According to LAK on r²SCAN geometries, an O atom (bonded to 2 In, 1 Ga and 1 Zn at 1.85 to 2.46 Å) in a-In–Ga–Zn–O with cation ratio In:Ga:Zn = 2:1:1 (defect-free, melt-quenched sample 6) (remark: such values missed their lab check; a learned potential made the glass) has a ¹⁷O NMR quadrupolar coupling parameter C_Q of -1.97 MHz.